We ran r²SCAN on W5Al2CN2 in #166 and found that its density of states within about 0.2 eV of the Fermi energy is 0.602 states/eV per atom.

When ordered TaMo0.5W0.5SiC3 in #8 ((001) in-plane biaxial strain of -1.2%) is calculated with r2SCAN+D3(BJ)-ATM, the density of states within about 0.4 eV of the Fermi energy is 0.373 states/eV per atom, the strain energy per atom is 4.238 meV per atom and the mean in-plane normal stress in the tension-positive convention is -4.640 GPa.

When ordered Ta0.75Nb0.25FeCoGa in #215 ((111) in-plane biaxial strain of +3%) is calculated with PET-OMat-S (machine-learned potential), the strain energy per atom is 26.72 meV per atom and the mean in-plane normal stress in the tension-positive convention is 10.48 GPa.

We ran PBEsol on CdCoF5 in Immm (remark: doubtful: two programs disagree under PBEsol) and found that its net magnetic moment μ is 0.57 Bohr magnetons per atom.

When PtCu15 in #187 is calculated with EAM (force field), the G_Hill is 47.08 GPa, the Hill-averaged Young's modulus is 125.0 GPa, the c11 is 202.6 GPa, the c12 is 105.1 GPa, the c13 is 58.77 GPa and the c33 is 238.7 GPa.

When Be2GeSiBi4 in I-4 is calculated with LDA+SOC, the density of states within about 0.2 eV of the Fermi energy is 0.102 states/eV per atom.

We ran r2SCAN+D3(BJ) on C8H4As2 in #14 (remark: without LO-TO splitting) and found that its top zone-centre optical mode is 3190 1/cm.

We ran BLYP on Ba4BiO6 in #167 ((10-10) in-plane biaxial strain of +2.4%) and found that its density of states within about 0.4 eV of the Fermi energy is 0.236 states/eV per atom.

We ran rVV10 on TiSHBr in #160 and found that its volume is 16.1 Å^3/atom.

We ran r²SCAN on Ni3B2 in P4/mbm (at 6 GPa) and found that its density of states within about 0.2 eV of the Fermi energy is 0.596 states/eV per atom.

We ran r2SCAN+D3(BJ) on TeSO4 in #15 (P = 8 GPa) and found that its theoretical energy band gap is 2.70 eV.

We ran HSE06 on CoCu2Al4 in C2/m (+1% biaxial strain in the (001) plane) and found that its theoretical energy band gap is 0.00 eV.

We ran r2SCAN+D3(BJ) on AsSb5 in #8 ((001) in-plane biaxial strain of -2.4%) and found that its a is 11.80 Å, its lattice constant b is 4.012 Å, its unit cell dimension c is 8.838 Å, its crystal density is 6.096 g/cm³, its average distance from each atom to its closest neighbor is 2.762 Å and its shortest As–neighbor distance in the first coordination shell is 2.670 Å.

When K2Ga2As3 in #14 is calculated with HSE06, the shortest K–neighbor distance in the first coordination shell is 3.153 Å and the distance from K to its farthest first-shell neighbor is 3.683 Å.

When Ag2ZnSiS2Te2 in Cm is calculated with r²SCAN, the E_f is -0.36 eV atom⁻¹.

We ran LDA on Mg2Ga2S2Se3 in #164 and found that its volume is 21.6 Å^3/atom.